* free-standing (010) slab of polar orthorhombic (Pca21) ZrO2 with 6 cation layers, polar axis ∥ c, double-sided H2O adsorption at 3 per 27 Å² per face: r2SCAN+rVV10 (remark: the same calculation in HSE06 missed its lab check; some molecules are loosely bound and turn easily; sensitive to the arrangement of H; the k-mesh can miss a band edge) IE from the bulk valence band edge (two-face mean) 6.36 eV
* m-Hf0.5Zr0.5O2 (110) slab in vacuum (P21/c, 12 cation layers), plane-by-plane Hf/Zr ordering, uncovered surfaces: one-shot HSE06 on r2SCAN+rVV10 orbitals and geometries (remark: this method missed its lab check; the k-mesh can miss a band edge) bulk-referenced IP of the surface with the higher vacuum energy 6.95 eV, ionization energy from the bulk VBM at the surface with the lower vacuum level 6.84 eV
* m-HfO2 (100) slab in vacuum (P21/c, 8 cation layers), clean surface: one-shot HSE06 on r2SCAN+rVV10 orbitals and geometries (remark: this method missed its lab check; the k-mesh can miss a band edge) IE from the bulk valence band edge (two-face mean) 8.67 eV